DFT results

At the r2SCAN level, diffusion of Ti along the boundary of a Σ7 (321)[-111] symmetric tilt bicrystal of fcc Al (remark: this method missed its lab check; metastable, as the host can rebuild around the defect) shows an E_seg relative to the most stable bulk Al site (negative = bound) of -0.04 eV.